DFT results

Crystal, System, Method, Remark, "Minimum segregation energy over all sites, referenced to an interstitial site in bulk RuAl (negative = attractive) [eV]"
interstitial N at the coincidence interface of RuAl(110) with O-terminated α-quartz SiO2(0001), "one solute atom per 1.26 nm², matched at 10:6 surface cells, rotated by 0°, SiO2 strained by 1.1% and -1%", RPBE, "not checked against measurements; an idealized interface, with no sites tried inside the SiO2; the partner has distorted; the host has moments that may be an artifact; the interface was relaxed in a higher electronic state", -1.48